First-principles data

DFT-HSE06 run on wurtzite AlN (P63mc), Os on Al's site, charge 0, spin 1/2, about Cs symmetry, nucleus: Al with 4 N at 1.85 to 1.89 Å, 3.26 Å from the atom with the most spin, mean of 2 alike finished: quadrupole coupling eQVzz/h of ²⁷Al = -2.45 MHz, field-gradient asymmetry η = 0.14, net spin on the atom (in its Voronoi cell) = 0.019 electrons, net s spin on the atom (in its PAW sphere) = 0.003 electrons, net p spin on the atom (in its PAW sphere) = 0.004 electrons, net d spin on the atom (in its PAW sphere) = 0.004 electrons
PBEsol on HSE06 geometries run on α-aluminium oxide, substitutional Bi impurity at the Al site, charge -1, spin 1/2, about C3 symmetry, nucleus: Al with 6 O at 1.85 to 2.00 Å, 4.65 Å from the atom with the most spin, mean of 3 alike finished: quadrupole coupling eQVzz/h of ²⁷Al = 2.61 MHz, net spin on the atom (in its Voronoi cell) = 0.004 electrons